Computed values

BaCaAuBi (space group F-43m), spin polarization neglected
functional: r2SCAN+rVV10
shear modulus: 11 GPa
Young's modulus: 31 GPa

MgWTe2Cl2 (space group P3m1)
functional: hybrid DFT (HSE06)
computed band gap: 1.38 eV

Pb$_{3}$I$_{5}$Br (space group P-1)
functional: DFT (PBE)
formation energy: -0.70 eV/atom

ScO(OH) (space group Pmn2$_{1}$)
functional: PBE0
net magnetic moment: 0.00 μB/atom